Computed values

* gaseous C(OH)2, name: dihydroxocarbon: binary-encounter-Bethe (BEB) theory on G0W0 levels//ωB97X-D3(BJ) (remark: not checked against measurements) electron-impact ionization rate coefficient (Maxwellian electrons, kT = 2 eV) 1.1e-16 m³/s, electron-impact ionization rate coefficient (Maxwellian electrons, kT = 3 eV) 9e-16 m³/s, electron-impact ionization rate coefficient (Maxwellian electrons, kT = 5 eV) 6e-15 m³/s, electron-impact ionization rate coefficient (Maxwellian electrons, kT = 10 eV) 3.4e-14 m³/s
* gaseous MoO, name: molybdenum monoxide: binary-encounter-Bethe (BEB) theory on Hartree-Fock orbitals with an ωB97M-V threshold (remark: not checked against measurements) electron-impact ionization rate coefficient (Maxwellian electrons, kT = 2 eV) 6.7e-16 m³/s, electron-impact ionization rate coefficient (Maxwellian electrons, kT = 3 eV) 3.5e-15 m³/s, electron-impact ionization rate coefficient (Maxwellian electrons, kT = 5 eV) 1.6e-14 m³/s
* gaseous Si(iPr)Cl3, name: trichloro(isopropyl)silane: binary-encounter-Bethe (BEB) theory on G0W0 levels//ωB97X-D3(BJ) (remark: not checked against measurements) electron-impact ionization rate coefficient (Maxwellian electrons, kT = 2 eV) 3.1e-16 m³/s, electron-impact ionization rate coefficient (Maxwellian electrons, kT = 3 eV) 3.3e-15 m³/s, electron-impact ionization rate coefficient (Maxwellian electrons, kT = 5 eV) 2.5e-14 m³/s, electron-impact ionization rate coefficient (Maxwellian electrons, kT = 10 eV) 1.4e-13 m³/s
* gaseous InMe(dmp), name: (3-dimethylaminopropyl)(methyl)indium: binary-encounter-Bethe (BEB) theory on G0W0 levels//ωB97X-D3(BJ) (remark: not checked against measurements) electron-impact ionization rate coefficient (Maxwellian electrons, kT = 2 eV) 1.8e-15 m³/s, electron-impact ionization rate coefficient (Maxwellian electrons, kT = 3 eV) 9.1e-15 m³/s, electron-impact ionization rate coefficient (Maxwellian electrons, kT = 5 eV) 4.4e-14 m³/s, electron-impact ionization rate coefficient (Maxwellian electrons, kT = 10 eV) 1.9e-13 m³/s
* gaseous Ti(NCO)(NMe2)3, name: tris(dimethylamido)(isocyanato)titanium: binary-encounter-Bethe (BEB) theory on Hartree-Fock orbitals with an ωB97M-V threshold (remark: not checked against measurements) electron-impact ionization rate coefficient (Maxwellian electrons, kT = 2 eV) 1.1e-15 m³/s, electron-impact ionization rate coefficient (Maxwellian electrons, kT = 3 eV) 7.1e-15 m³/s, electron-impact ionization rate coefficient (Maxwellian electrons, kT = 5 eV) 4e-14 m³/s, electron-impact ionization rate coefficient (Maxwellian electrons, kT = 10 eV) 2e-13 m³/s
* gaseous Cr(CO)5(CNMe), name: pentacarbonyl(methyl isocyanide)chromium: binary-encounter-Bethe (BEB) theory on G0W0 levels//ωB97X-D3(BJ) (remark: not checked against measurements) electron-impact ionization rate coefficient (Maxwellian electrons, kT = 2 eV) 9.8e-16 m³/s, electron-impact ionization rate coefficient (Maxwellian electrons, kT = 3 eV) 5.6e-15 m³/s, electron-impact ionization rate coefficient (Maxwellian electrons, kT = 5 eV) 3.1e-14 m³/s, electron-impact ionization rate coefficient (Maxwellian electrons, kT = 10 eV) 1.6e-13 m³/s
* gaseous Co(SiH3)(CO), name: carbonyl(silyl)cobalt: binary-encounter-Bethe (BEB) theory on G0W0 levels//ωB97X-D3(BJ) (remark: not checked against measurements) electron-impact ionization rate coefficient (Maxwellian electrons, kT = 2 eV) 6e-16 m³/s, electron-impact ionization rate coefficient (Maxwellian electrons, kT = 3 eV) 3.9e-15 m³/s, electron-impact ionization rate coefficient (Maxwellian electrons, kT = 5 eV) 2.1e-14 m³/s, electron-impact ionization rate coefficient (Maxwellian electrons, kT = 10 eV) 9.2e-14 m³/s
* gaseous SiCl2(C2H4), name: dichloro(ethylene)silicon: binary-encounter-Bethe (BEB) theory on G0W0 levels//ωB97X-D3(BJ) (remark: not checked against measurements) electron-impact ionization rate coefficient (Maxwellian electrons, kT = 2 eV) 3.3e-16 m³/s, electron-impact ionization rate coefficient (Maxwellian electrons, kT = 3 eV) 2.9e-15 m³/s, electron-impact ionization rate coefficient (Maxwellian electrons, kT = 5 eV) 2e-14 m³/s, electron-impact ionization rate coefficient (Maxwellian electrons, kT = 10 eV) 1.1e-13 m³/s